HSE06 gives Hg2TeI2 in P213 a theoretical band gap of 2.46 eV. r²SCAN+rVV10 predicts that GeSbTe in P3m1, no. 156 has a density of 6.22 g/cm³, an energy above competing phases of 46 meV/atom and a cohesive energy of 3.15 eV/atom. r2SCAN predicts that D022 TiAl₃ in I4/mmm, no. 139 has a product of λ and the phonons' mean square energy in r2SCAN, with any correction for spin-orbit coupling of 192 meV² and a logarithmic mean energy of the phonons that couple in r2SCAN, with any correction for spin-orbit coupling of 30.7 meV. r²SCAN+rVV10 predicts that Mo₈BS₁₆Br₃ in P3̄, no. 147 has a theoretical band gap of 1.13 eV. HSE06 with spin-orbit coupling where it matters, at 300 K gives CaGa3N3 in R3m a density-of-states mass of the holes in HSE06 of 1.06 mₑ. HSE06 gives SrCdTaN₃ in Cc, no. 9 a static dielectric constant of 11.9. r2SCAN gives ordered Hf₀.₅Zr₀.₅Cu in P1, no. 1 a density of 9.71 g/cm³, an energy above competing phases of 21 meV/atom, a cohesive energy of 5.11 eV/atom and a states at Fermi level of 0.82 per eV per atom. r²SCAN, with independent particles gives WNiB in Pnma, no. 62 (gap: HSE06, wavelength: 365, period: 100, width: 30, height: 180) a film's refractive index n at 365 nm of 3.08 and a film's extinction coefficient k at 365 nm of 2.92. r2SCAN predicts that an YZr₂N₃(011̄3) slab in P3̄m1, no. 164 has a work function of 2.43 eV. r2SCAN gives Sc₂HfB₄N in R3̄m, no. 166 a formation energy of -1.26 eV per atom. Meep, on r²SCAN with the gap of HSE06 gives InTi₂O₅ in C2/m, no. 12 a wire-grid extinction ratio at 248 nm of 33.6 dB and a wire-grid transmittance at 248 nm of 43 %. r2SCAN gives Cs4CaMg2Br4Cl6 in Cmce a net magnetic moment of 0.00 μB per atom. r2SCAN predicts that KNbS₂ in R3m, no. 160 has a net magnetic moment of 0.00 μB per atom. r²SCAN+rVV10 gives Mg₂IrSn in P4₂/mnm, no. 136 a formation energy of -0.35 eV per atom. r2SCAN predicts that K₈Ba₄Y₄Se₁₁SI₃Br in P2₁/m, no. 11 has a volume of 33.1 Å³ per atom. r2SCAN predicts that Zr₃Mo₃SiC₅ in R3m, no. 160 has a logarithmic mean energy of the phonons that couple of 16.7 meV, a London penetration depth without defects in r2SCAN of 129 nm, a coherence length without defects in r2SCAN of 12 nm, a spread of the superconducting gap over the Fermi surface in r2SCAN of 49 % and a product of λ and the phonons' mean square energy in r2SCAN of 752 meV². r2SCAN gives BiBO₃ in Cc, no. 9 a bulk modulus of 83 GPa. r2SCAN gives BaLaTi₂O₅N in Pmc2₁, no. 26 a theoretical least direct gap of 1.66 eV. r2SCAN predicts that AlF₃ in P6₃22, no. 182 has a density of 3.59 g/cm³, an energy above competing phases of 51 meV/atom and a cohesive energy of 5.38 eV/atom. As measured, AlF3 (R-3c) has a density of 3.197 g/cm³ (293 K) and a cohesive energy of 510 kcal/mol (298 K). PBEsol gives an Y₂Cu₃Zn₈Al₆(011̄1) slab in R3̄m, no. 166 a surface energy of 1.29 J/m². r2SCAN gives Cu₃TiTa₃O₁₁ in C222₁, no. 20 a formation energy of -2.43 eV per atom. r2SCAN predicts that NaW₃O₈ in Pmma, no. 51 has a density of 8.15 g/cm³, an energy above competing phases of 63 meV/atom, a cohesive energy of 6.19 eV/atom and a states at Fermi level of 0.27 per eV per atom. r²SCAN+rVV10 gives V₂O₅ in Cc, no. 9 a density of 3.37 g/cm³, an energy above competing phases of 22 meV/atom and a cohesive energy of 5.93 eV/atom. Measurements on V2O5 (Pmmn) find a cohesive energy of 5.56 eV per atom. Measurements on V2O5 (rhombic, Pmmn) find a density of 3.357 g/cm³ (291 K). r²SCAN+rVV10 gives Li₂PdH₄ in I4/mmm, no. 139 a volume of 9.2 Å³ per atom.